Within HSE06, CaTiZnGa in F-43m (remark: doubtful: it includes the strain energy of another functional's geometry) is found to have a formation energy from the elements of -0.14 eV/atom.
Within PBEsol, LiAlS2 in P3m1 is found to have a wavenumber of the lowest-lying optical phonon at the Brillouin zone centre (negative if imaginary) of 154.0 cm⁻¹, a one-third of the trace of the high-frequency dielectric tensor of 5.330, a mean phonon thermal conductivity κ_ph at a temperature of 300 K of 8.626 W m⁻¹ K⁻¹, a κ_ph(300 K) perpendicular to the c axis of 10.42 W m⁻¹ K⁻¹, a κ_ph ∥ c at 300 K of 5.046 W m⁻¹ K⁻¹ and a lattice thermal conductivity (κ_xx + κ_yy + κ_zz)/3 at 300 K with one isotope per element of 8.676 W m⁻¹ K⁻¹.
W2RhCu in I4/mmm was studied in r2SCAN, where its electronic density of states near the Fermi level (within about 0.2 eV) equals 1.003 states/eV per atom, its average Fermi velocity equals 3.538 10⁵ m/s, its free-carrier plasma energy averaged over all directions equals 5.588 eV, its intraband plasma frequency ω_p (E ∥ ab) equals 6.233 eV, its c-axis unscreened plasma energy equals 3.996 eV and its directionally averaged resistivity–mean free path product equals 7.384 10⁻¹⁶ Ω m².
Within r2SCAN-L, Al4PAs3 in P-4m2 is found to have an electron band mass of 0.33 m0.
Au3NbSe3Te in R3m was studied in r2SCAN, where its static dielectric constant equals 8.9.
LiLa2CuO2Te2 in P-4m2 was studied in PBEsol, where its incompressibility equals 67 GPa.
CuPN2 in I-42d (uniaxially strained by +2.4% along [001]) was studied in TM, where its ΔE vs. the undeformed cell equals 3.321 meV atom⁻¹ and its uniaxial stress (tension positive) equals 4.983 GPa.
Within PBEsol, Cu4Cd2SiGeS8 in Pm is found to have an average volume per atom of 19.0 Å^3/atom.
CsGaAsH in P3m1 was studied in PET-OMat-S (machine-learned potential), where its elastic stiffness c44 equals 18.16 GPa, its ν_VRH equals 0.251, its polycrystalline longitudinal sound velocity equals 3.375 km/s, its polycrystalline transverse sound velocity equals 1.947 km/s and its Debye characteristic temperature from elastic data equals 218.2 K.
Within PBEsol, Sr3Zn2O5 in Immm is found to have an average volume per atom of 14.2 Å^3/atom.
Within PBEsol, BeZn4Se2Te3 in Cm (at 3 GPa) is found to have an average volume per atom of 23.2 Å^3/atom.
Within AM05, Pb5S2Se2Te in R3m (uniaxially strained by -2% along [0001]) is found to have a ΔE vs. the undeformed cell of 1.683 meV atom⁻¹ and a uniaxial stress (tension positive) of -0.924 GPa.